Computed values

## YCr2Si2 [I4/mmm], +1% biaxial strain in the (001) plane
r²SCAN results
electronic DOS in a window of about ±0.2 eV centered on the Fermi energy: 0.413 states/eV per atom
max. atomic spin moment ms: 2.617 μ_B

## NiGaSe2 [P-4m2]
r²SCAN results
electronic DOS in a window of about ±0.2 eV centered on the Fermi energy: 0.677 states/eV per atom
mean magnitude of the group velocity on the Fermi surface: 2.894 10⁵ m/s

## hexagonal Mo4AlGeC2 [No. 187], on the lattice of Nb4AlGeC2
GGA-PBEsol results
electronic DOS in a window of about ±0.2 eV centered on the Fermi energy: 0.606 states/eV per atom
polycrystalline shear modulus in the Voigt-Reuss-Hill approximation: 79.39 GPa
VRH-averaged elastic modulus E: 200.8 GPa
elastic tensor component C11: 243.9 GPa
elastic tensor component C12: 76.79 GPa
elastic tensor component C13: 97.92 GPa

## orthorhombic Mn3CuAl4 [No. 47], +2.4% biaxial strain in the (001) plane, other dimensions held
BLYP results
electronic DOS in a window of about ±0.2 eV centered on the Fermi energy: 0.845 states/eV per atom
spin polarisation of the electronic states near the Fermi level: -38.48 %
max. atomic spin moment ms: 2.006 μ_B

## tetragonal Mg4CuGa [No. 97]
rSCAN results
electronic DOS in a window of about ±0.2 eV centered on the Fermi energy: 0.343 states/eV per atom

## tetragonal W7Ge [No. 139], on the lattice of V7Ge
SOGGA11 results
electronic DOS in a window of about ±0.2 eV centered on the Fermi energy: 0.465 states/eV per atom

## MnCo2Zn3 [Cmmm], +1% biaxial strain in the (001) plane
r²SCAN results
electronic DOS in a window of about ±0.2 eV centered on the Fermi energy: 0.489 states/eV per atom
spin polarisation of the electronic states near the Fermi level: -50.71 %
max. atomic spin moment ms: 3.457 μ_B

## tetragonal Au2SnSb [No. 123]
GGA-PBEsol results
electronic DOS in a window of about ±0.2 eV centered on the Fermi energy: 0.436 states/eV per atom
mean magnitude of the group velocity on the Fermi surface: 11.56 10⁵ m/s

## trigonal Cs3Rb3Bi2 [No. 156], -0.8% biaxial strain in the (0001) plane
GGA-PBEsol results
electronic DOS in a window of about ±0.2 eV centered on the Fermi energy: 0.519 states/eV per atom
energy relative to the unstrained structure: 0.567 meV/atom
⟨σ∥⟩ (tension positive): -0.204 GPa

## orthorhombic AuPd4NiSn2 [No. 38]
GGA-PBEsol results
electronic DOS in a window of about ±0.2 eV centered on the Fermi energy: 0.449 states/eV per atom

## rhombohedral Hf2TaSe6 [No. 148], +1.6% biaxial strain in the (0001) plane
OFR2 results
electronic DOS in a window of about ±0.2 eV centered on the Fermi energy: 0.471 states/eV per atom

## rhombohedral CdSnSTe [No. 160]
GGA-PBEsol results
electronic DOS in a window of about ±0.2 eV centered on the Fermi energy: 0.168 states/eV per atom

## Hf2ZrO [Cc], +1% biaxial strain in the (001) plane
HSE results
electronic DOS in a window of about ±0.2 eV centered on the Fermi energy: 0.223 states/eV per atom
energy relative to the unstrained structure: 3.248 meV/atom
⟨σ∥⟩ (tension positive): 2.922 GPa

## trigonal Y3NiCd2 [No. 164], on the lattice of Y3PtCd2
rev-vdW-DF2 results
electronic DOS in a window of about ±0.2 eV centered on the Fermi energy: 0.686 states/eV per atom

## tetragonal Pb2HgSeTe2 [No. 139]
r²SCAN results
electronic DOS in a window of about ±0.2 eV centered on the Fermi energy: 0.174 states/eV per atom

## rhombohedral Ti2VMo2 [No. 166]
HSE results
electronic DOS in a window of about ±0.2 eV centered on the Fermi energy: 0.918 states/eV per atom